DFT results

| Crystal | Space group | Case | Functional | Remark | Result |
|---|---|---|---|---|---|
| zincite (zinc monoxide) | - | Ag replacing Zn adjacent to N replacing O (Ag_Zn–N_O), charge +3, spin 1/2, about Cs symmetry, nucleus: O with 4 Zn at 1.98 to 2.01 Å, 4.82 Å from the atom with the most spin | HSE06 | - | Np↑ − Np↓ in the atom's PAW sphere -0.013 electrons |
| monoclinic zirconium(IV) oxide | - | Bi replacing Zr (Bi_Zr), spin state with total moment 0 μB for defect charge +1 and 1 μB for defect charge 0 | HISS | one charge is never the lowest (negative U); from an extrapolated curve; such barriers missed their lab check, and real ones can be far lower | height of the crossing point above the initial-state minimum in the configuration coordinate diagram, electron capture at q = +1 0.93 eV |
| SiH2SiH2* → 2 SiH2* over O-covered, Si-terminated Mo3Si(110) at an O density of 5.9 nm⁻² | - | cell cross-section 1.35 nm^2 | rev-vdW-DF2 | this method missed its lab check on clean surfaces' barriers; the layer rearranges into a higher form than its reference, and a lower one may exist; the saddle has no imaginary mode on a rigid slab | activation barrier for the back reaction starting from separately adsorbed products 0.52 eV |
| SiClF3 adsorbed on Si-terminated tetragonal WSi2(112) precovered with 9.6 F per nm² | - | 1.24 nm² cell | r²SCAN+rVV10//rev-vdW-DF2 | the same calculation in rev-vdW-DF2 missed its lab check on clean surfaces; the surface itself rearranges; may include a further rebuilding of the surface | adsorption energy E_ads (negative = bound) -0.42 eV; change in adsorbate binding energy from the clean surface (positive = weakened, negative = strengthened) -0.11 eV |
| Ag | Fm-3m | Ar on Ag's site at the 1/2⟨110⟩ edge dislocation, Burgers vector 1/2⟨110⟩, line along ⟨112⟩, glide plane (111), one defect per 9.9 Å of line | PBEsol | - | shortest interatomic distance to Ar in the bulk crystal 2.95 Å; Löwdin partial charge of Ar in bulk material 0.13 e |
| cubic yttrium sesquioxide | - | Cu replacing Y (Cu_Y), charge -2, on the Y site with 6 O at 2.25 to 2.33 Å, atom: O with 1 Cu at 1.90 Å and 3 Y at 2.24 to 2.33 Å, 1.9 Å from the defect | r2SCAN | - | ground-state Bader charge of O -1.38 e; O Bader charge variation ΔQ with respect to the perfect lattice 0.09 e |
| amorphous Ga-Zn oxide (Ga:Zn = 2:1) | - | O atom (of a hydroxyl; neighbours Ga at 1.88 Å (which has 4 O), Zn at 2.02 Å (4 O); H at 0.980 Å; 0.98 Å from the defect) at interstitial H (charge +1; as a hydroxyl; nearest metals Ga at 2.4 Å, Zn at 2.4 Å, Ga at 2.6 Å, Ga at 3.1 Å and Ga at 3.3 Å) | LAK with a full core hole on r²SCAN geometries | such values missed their lab check; a learned potential made the glass | chemical shift of the O K absorption edge onset vs. the same atom with the defect absent 2.21 eV; change in oxygen K-edge X-ray absorption centroid energy from that of the same atom without the defect 0.88 eV |
| bixbyite In2O3 | Ia-3 | Se on O's site, charge +1, spin 1/2, about C1 symmetry, nucleus: O with 4 In at 2.13 to 2.27 Å, 3.19 Å from the atom with the most spin | HSE06 | this charge is never the stable one | ¹⁷O principal hyperfine coupling constant (smallest in magnitude) -14.5 MHz; ¹⁷O HFC principal value Aii (second largest in magnitude) -15.0 MHz; principal component of A(¹⁷O) with the largest absolute value -41.3 MHz; core contribution to the ¹⁷O Fermi contact term 7.24 MHz |
| monoclinic hafnium(IV) oxide | P21/c, #14 | La replacing Hf adjacent to a Li interstitial (La_Hf–Li_i), charge 0, atom: O with 1 Li at 1.97 Å, 2 Hf at 2.00 to 2.09 Å, 1 La at 2.28 Å and 1 O at 2.56 Å, 2.0 Å from the defect | HSE06 ΔSCF on r²SCAN geometries | such values missed their lab check | O 1s core-level shift relative to the same site in the perfect crystal -0.04 eV; O 1s core-level shift with respect to the site-averaged pristine bulk value -0.30 eV |
| cassiterite (tin(IV) oxide) | - | W replacing Sn (W_Sn), charge +1, spin 1/2, about D2h symmetry, nucleus: W with 6 O at 1.95 to 1.99 Å, part of the defect and with the most spin | DD-PBE0 on HSE06 geometries | sensitive to the k-mesh | net unpaired spin inside the atomic Voronoi polyhedron 0.754 electrons |
| reaction MeCpH* → (MeCp)* + H* on Al-terminated D023-ZrAl3(110) | - | MeCpH: 1-methylcyclopentadiene | rev-vdW-DF2 | this method missed its lab check | activation energy (Ea) relative to the adsorbed reactant state 0.87 eV; apparent activation energy relative to the gas-phase reactant -0.29 eV |
| amorphous 1:2:1 indium-gallium-zinc oxide | - | Ga atom (bonded to 4 O at 1.78 to 1.87 Å), quenched sample no. 5, free of defects | LAK on r²SCAN geometries | such values missed their lab check; a learned potential made the glass | NQCC C_Q for Ga-71 19.1 MHz |
| Os adatom on Cu(100) | - | - | transition-state theory on PBEsol with r²SCAN+rVV10's prefactor | the same calculation in r2SCAN+rVV10 missed its lab check on barriers | surface-diffusion hop rate per path, lowest-barrier direction, 25 °C 1.4e-07 s⁻¹; surface-diffusion hop rate per path, lowest-barrier direction, 100 °C 0.0011 s⁻¹; surface-diffusion hop rate per path, lowest-barrier direction, 250 °C 30 s⁻¹; surface-diffusion hop rate per path, lowest-barrier direction, 400 °C 8600 s⁻¹ |
| wet chemical oxidation of the Si-Sn bond in SiGeSn (cluster model SiH2(OH)-SnH3) by aqueous H2O2 | - | extra explicit H2O: 3, etchant: 1 mol/L, reaction type: multistep oxidation | ωB97M-V/C-PCM//B3LYP-D4 | this method missed its lab check; in ωB97M-V/SMD it lies below a neighboring minimum, so is no barrier from that side | free energy of activation from the separated reactants to the first transition state at 25 °C (Si–O bond formation with 2 hydrogen transfers) 73.9 kJ mol⁻¹; G_rel of the 2nd TS (2 H transfers, T = 25 °C, zero at isolated reactants) 72.6 kJ mol⁻¹ |
| glassy As2Se3 | - | reaction As-As + HF → As-F + H-As of one molecule with one As-As bond, chosen typical bond 2.51 Å, attacked As 2×Se + 1×As, leaving As 2×Se + 1×As at 94°, 101° to the bond | r²SCAN on r²SCAN+rVV10 geometries | barely checked against measurements; a learned potential made the glass; probably about 0.2 eV too low, to judge by coupled cluster on molecules; the highest of 3 saddles; a higher saddle may lie on the way | energy of the transition state with respect to the separated reactants (free molecule and glass) 1.62 eV; ETS − E(lowest state of the molecule beside the bond) 1.78 eV |
| bare InP(110) | - | etch step (*P)2(*PH)InBr → the surface without it + InBr(g) (InBr leaving; once the site has reacted with 1 HBr), 1.47 nm² cell | rev-vdW-DF2//r²SCAN+rVV10 | not checked against measurements | net reaction energy after product desorption 2.24 eV |